crystal & symmetry & case & theory & remark & density of electronic states g(E) within roughly 0.2 eV on either side of the Fermi level [states/eV per atom] \\
\hline
CuTlF$_{3}$(100) slab & I4/mcm & 5.9 Å thick film & DFT (LDA) & doubtful & 0.238 \\
Rh$_{2}$FeTi$_{3}$(101) slab & P4/mmm & 11.2 Å thick film & HISS & - & 0.308 \\
MoTa$_{3}$ & P2$_{1}$/m & - & DFT (PBEsol) & - & 0.886 \\
Ir3Rh & Pm-3m & (111) surface, 13.2 Å film & MS1 & doubtful & 1.091 \\
BaSr2Zn & - & (110) film, about 8 Å thick (on the ordered crystal's own axes), with La for the outermost Ba & DFT (PBEsol) & - & 1.268 \\
WInO4 & Cmmm & (010) surface, 3.5 Å film & hybrid DFT (HSE06) & - & 0.477 \\
ZnAu(001) slab & P2$_{1}$3 & 10.0 Å thick film & r2SCAN+SOC & - & 0.289 \\
Ta$_{2}$HfGe$_{2}$(100) slab & P4/mbm & 10.4 Å thick film & DFT (r2SCAN) & - & 0.646 \\
Sn$_{4}$Rh$_{3}$(100) slab & C2/m & 6.3 Å thick film & DFT (r2SCAN) & - & 0.542 \\
Ti$_{2}$HfC$_{2}$N(110) slab & I4mm & 8.8 Å thick film & HSE03+SOC & - & 0.192 \\
CoY$_{3}$Te(110) slab & P2$_{1}$/m & 3.5 Å thick film & DFT (r2SCAN) & - & 0.915 \\
4H-Ag & P63/mmc & (10-11) surface, 11.4 Å film & SCC-DFTB (tight binding) & - & 0.342 \\
AgCaSr(110) slab & C2/m & 16.1 Å thick film & DFT (LDA) & - & 0.648 \\
Ag$_{2}$Pd$_{5}$La(100) slab & I4/mmm & 10.4 Å thick film & GAM & doubtful & 0.266 \\
W$_{5}$V$_{4}$(110) slab & I4/mmm & 13.0 Å thick film & hybrid DFT (HSE06) & - & 0.656 \\
WMoCr & P3m1 & (11-20) surface, 8.6 Å film & HSEsol+SOC & - & 0.632 \\